{"compound": "LaAuOS", "space_group": "Cmme", "method": "vdW-DF2", "mean electron effective mass [m_e]": 1.19}
{"compound": "Sc5InN6", "space_group": "P-3m1", "method": "PBEsol", "remark": "doubtful: the gap is so narrow that the bands may be inverted", "mean electron effective mass [m_e]": 0.33}
{"compound": "Zn5S3SeTe", "space_group": "Imm2", "method": "r²SCAN+D3(BJ)", "mean electron effective mass [m_e]": 0.17}
{"compound": "Tl2ZnSiTe4", "space_group": "I-42m", "method": "HSE06", "mean electron effective mass [m_e]": 0.42}
{"compound": "Ta2Nb2Co4SiGe3", "space_group": "I-42m", "method": "PBEsol", "mean electron effective mass [m_e]": 0.26}
{"compound": "K2RhO2F", "space_group": "P-3m1", "method": "SCAN+rVV10", "remark": "doubtful", "mean electron effective mass [m_e]": 3.34}
{"compound": "HfPd2O6", "space_group": "P-31m", "method": "AM05+U", "mean electron effective mass [m_e]": 0.56}
{"compound": "Mg2HgZn2S5", "space_group": "R3m", "method": "r2SCAN", "mean electron effective mass [m_e]": 0.21}
{"compound": "KBa2O6At", "space_group": "R-3", "method": "HSE06", "mean electron effective mass [m_e]": 0.73}
{"compound": "kiddcreekite Cu6SnWS8", "method": "r2SCAN", "mean electron effective mass [m_e]": 0.21}
{"compound": "Sr4TeSe3", "space_group": "P4/mmm", "method": "r2SCAN", "remark": "doubtful", "mean electron effective mass [m_e]": 0.37}
{"compound": "SrCa5O6", "space_group": "C2/m", "method": "HSE06", "remark": "doubtful", "mean electron effective mass [m_e]": 0.54}
{"compound": "Al4SeS5", "space_group": "Cm", "method": "r²SCAN+D4", "remark": "doubtful", "mean electron effective mass [m_e]": 0.41}
{"compound": "ordered Mg0.25Hg0.75S", "space_group": "C2/m", "method": "TM", "mean electron effective mass [m_e]": 0.35}
{"compound": "ZnAlBO4", "space_group": "I-4", "method": "r2SCAN", "mean electron effective mass [m_e]": 0.44}
{"compound": "KGaSi", "space_group": "P6_3/mmc", "method": "PBEsol", "remark": "doubtful: the gap is so narrow that the bands may be inverted", "mean electron effective mass [m_e]": 0.30}
{"compound": "MgAgAsO4", "space_group": "Cmcm", "method": "LDA", "mean electron effective mass [m_e]": 0.32}
{"compound": "Sr3PN", "space_group": "Cm", "method": "r²SCAN+D4", "mean electron effective mass [m_e]": 0.28}
{"compound": "Al4TeSeS2", "space_group": "R3m", "method": "HSE06+D3(BJ)", "mean electron effective mass [m_e]": 0.44}
{"compound": "Cu2ScInW4O16", "space_group": "C2", "method": "r²SCAN+D3(BJ)", "mean electron effective mass [m_e]": 2.42}
{"compound": "ordered K2Se0.5S2.5", "space_group": "Cm", "method": "r²SCAN+D4", "mean electron effective mass [m_e]": 0.58}
{"compound": "Al2InBNP3", "space_group": "Cm", "method": "HSE06", "mean electron effective mass [m_e]": 0.16}
{"compound": "Na3Ba3AsSb2", "space_group": "P-62m", "method": "r²SCAN+D4+SOC", "mean electron effective mass [m_e]": 0.28}
{"compound": "CuZnHgBTe4", "space_group": "I-4", "method": "LDA", "mean electron effective mass [m_e]": 0.08}